Simulation summary

formula	space group	theory	result
ordered InP0.5Sb0.5	No. 156	DFT-PBEsol	elastic stiffness constant C33 103.3 GPa; elastic stiffness constant C44 19.43 GPa; Voigt-Reuss-Hill Poisson ratio ν_VRH 0.304; Vickers hardness H_V from an empirical formula 3.482 GPa; polycrystalline longitudinal elastic wave velocity v_l 3.922 km s⁻¹; polycrystalline shear wave velocity 2.082 km s⁻¹
TaW2MoN4	P3m1	DFT-PBE	elastic stiffness constant C33 732.9 GPa; elastic stiffness constant C44 213.5 GPa
Ta2W2CN3	No. 156	DFT-PBEsol	elastic stiffness constant C33 813.8 GPa; elastic stiffness constant C44 204.0 GPa
Li4TaBiNb2O12	R3	DFT-PBEsol	elastic stiffness constant C33 241.2 GPa; elastic stiffness constant C44 81.65 GPa; highest Gamma-point phonon wavenumber of the calculated cell 870.7 1/cm; Voigt-Reuss-Hill Poisson ratio ν_VRH 0.230; polycrystalline longitudinal elastic wave velocity v_l 6.009 km s⁻¹; polycrystalline shear wave velocity 3.557 km s⁻¹